Within r²SCAN, the B–P complex (BGa–PN) in wurtzite gallium(III) nitride (P6_3mc) (charge 0, Cs symmetry, local vibrational mode: the 2nd highest of 7) (remark: may lie within the host's longitudinal optical band) is found to have a harmonic wavenumber of 754 cm-1, a harmonic wavenumber (¹⁰B in place of ¹¹B at the defect's B) of 767 cm-1 and a harmonic wavenumber (¹⁵N in place of ¹⁴N at an N 1.65 Å from the defect's B) of 750 cm-1.
A Si atom (in SiH3; bonded to 3 H, and to N of the surface) of reacted Si2H6 (split into SiH2 (on N and Si), H (on Si) and SiH3 (on N and Si)) on bare β-Si3N4(0001) (coverage 0.67 per nm²) was studied in PBEsol ΔSCF on r2SCAN+rVV10 geometries (remark: not checked against measurements; the surface is metastable, as it has a lower form; other products may be lower), where its core-level Si 2p3/2 binding-energy shift (relative to Si bonded to 3 H and Si in gaseous Si2H6) equals 0.66 eV.